Within HSE06@PBE, CdHgS2 [P3m1] (+2% uniaxial strain along [0001], other dimensions held) is found to have a calculated band gap E$_{g}$ of 1.07 eV.